Computed values

- MnPd3PtZn3 (space group Pmmm): r2SCAN mean atomic volume 14.2 A^3/atom
- Ti4InSn (space group P-6m2): r2SCAN electronic DOS in a window of about ±0.4 eV centered on the Fermi energy 0.933 states/eV per atom
- KInGe2O6 (space group C2/c), phosphorus-on-oxygen substitution (site 2 of 3), on 1 of 24 sublattice sites: r2SCAN total spin moment per cell 1 μB, largest local magnetic moment (spin contribution) 0.440 μB
- CsLiSeO4 (space group F-43m): PBEsol lowest optical-branch frequency at the BZ center (negative for an imaginary mode) -83.95 cm-1
- Mg3Ag2Ga4Al2 (space group P-3m1), neutral magnesium vacancy (13-fold site), 44-site supercell: r2SCAN+rVV10 electronic DOS in a window of about ±0.4 eV centered on the Fermi energy 0.272 states/eV per atom
- Au2Ga2Sn (space group P63/mmc), (0001) surface, d_slab = 12.8 Å: rev-vdW-DF2 (remark: doubtful: it includes the strain energy of another functional's geometry) E_surf 0.83 J m⁻²
- Sn2Si7C (space group R3m), boron-on-carbon substitution, on 1 of 4 sublattice sites: PBEsol electronic DOS in a window of about ±0.4 eV centered on the Fermi energy 0.086 states/eV per atom
- Ni2Cu (space group C2/c), (010) surface, d_slab = 8.6 Å: PBEsol net magnetic moment μ 0.33 μ_B/atom
- Ba2CdAsBi (space group Cmc21): r2SCAN (remark: doubtful: the gap is so narrow that the bands may be inverted) electron band mass 0.10 m₀
- body-centered cubic V, antimony substitutional, on 1 of 32 sublattice sites: optB88-vdW electronic DOS in a window of about ±0.4 eV centered on the Fermi energy 1.508 states/eV per atom
- Co4NiAl3 (space group R3m), (11-20) surface, d_slab = 6.5 Å: PBEsol electronic DOS in a window of about ±0.2 eV centered on the Fermi energy 0.998 states/eV per atom, spin polarisation of the electronic states near the Fermi level -54.38 %, largest local magnetic moment (spin contribution) 1.878 μB
- SnPtSSe3 (space group Cm), sheet, 1 layer: r2SCAN+rVV10 (remark: doubtful: it includes the strain energy of another functional's geometry) E_form -0.41 eV per atom